Calculated properties

MACE-MPA-0 (machine-learned potential) run on CuInBr4 (R-3m) finished: E_f = -0.56 eV per atom
PET-OMat-S (machine-learned potential) run on Sn2PbSi5 (Cmm2) finished: E_f = 0.24 eV per atom
DFT-PBEsol run on YGaN2 (P-3m1) finished: E_f = -0.90 eV per atom
DFT-PBEsol run on cubic Laves phase ZrNi2 finished: E_f = -0.43 eV per atom
rVV10 run on ZrSe2 (I41/amd) finished: E_f = -1.17 eV per atom
MACE-MPA-0 (machine-learned potential) run on Ba2ZrTiO6 (Amm2) finished: E_f = -3.30 eV per atom
rev-vdW-DF2 run on HgZnSe2 (P-3m1) finished: E_f = -0.26 eV per atom
SevenNet-0 (machine-learned potential) run on ScRuZn2 (Fm-3m) finished: E_f = -0.31 eV per atom
r2SCAN+rVV10 run on Cu4Sn2SiGeO12 (R3) finished: E_f = -1.47 eV per atom
DFT (LDA) run on ScPb2BiO6 (Fm-3m) (remark: doubtful: it includes the strain energy of another functional's geometry) finished: E_f = -1.68 eV per atom
r2SCAN+rVV10 run on WMo2ReSe8 (Pmm2) (remark: doubtful: it includes the strain energy of another functional's geometry) finished: E_f = -0.56 eV per atom
PET-OMat-S (machine-learned potential) run on Si2GeSn (P3m1) (remark: doubtful: it relaxed to a cell whose proportions differ from the given one's by over 8%) finished: E_f = 0.14 eV per atom
WC run on AgCuPdAl (F-43m) finished: E_f = -0.34 eV per atom
SevenNet-0 (machine-learned potential) run on Hf2VCN2 (P-3m1) finished: E_f = -1.24 eV per atom
PBE+U run on Na11Tl3Mn2O9 (P3) finished: E_f = -1.41 eV per atom
PET-OMat-S (machine-learned potential) run on HfZr6RuN8 (P2/m) finished: E_f = -1.52 eV per atom
DFT-r2SCAN run on Sc2GaAlO6 (P-6m2) (remark: doubtful: it includes the strain energy of another functional's geometry) finished: E_f = -3.30 eV per atom
MACE-MPA-0 (machine-learned potential) run on Ta3Nb3V2N8 (P3m1) finished: E_f = -1.01 eV per atom
DFT-PBEsol run on BiSb (P21/m) finished: E_f = 0.01 eV per atom
MACE-MPA-0 (machine-learned potential) run on chalcocyanite (CuSO4) finished: E_f = -1.22 eV per atom; vs observed: formation enthalpy -771.4 kJ/mol (chalcocyanite, 298.15 K)
DFT-PBEsol run on Ti3AlGe (Pm-3m) finished: E_f = 0.25 eV per atom
DFT-PBE run on Cs2GeCl3I3 (R3m) (remark: doubtful: it includes the strain energy of another functional's geometry) finished: E_f = -1.15 eV per atom
PET-OMat-S (machine-learned potential) run on AgSe (F-43m) finished: E_f = 0.08 eV per atom
DFT-PBEsol run on TaNbCo6 (P4/mmm) (remark: doubtful: it includes the strain energy of another functional's geometry) finished: E_f = -0.20 eV per atom
DFT (LDA) run on YScO3 (R32) finished: E_f = -4.07 eV per atom
r2SCAN+rVV10 run on CoPtNi2Al4 (I4/mmm) (remark: doubtful: it includes the strain energy of another functional's geometry) finished: E_f = -0.72 eV per atom
PET-OMat-S (machine-learned potential) run on YGaAl2N4 (P-42m) finished: E_f = -1.06 eV per atom
DFT-PBEsol run on Co2PdMn (P21/m) finished: E_f = 0.12 eV per atom
MACE-MPA-0 (machine-learned potential) run on CaGe2 (P63mc) finished: E_f = -0.48 eV per atom
DFT-PBEsol run on CrTi3ZrN5 (I4mm) finished: E_f = -1.59 eV per atom
DFT-PBE run on Co4Pd8PbSb3 (Pmm2) finished: E_f = -0.09 eV per atom
DFT-PBE run on Mg2GeCoO4 (R3m) finished: E_f = -1.59 eV per atom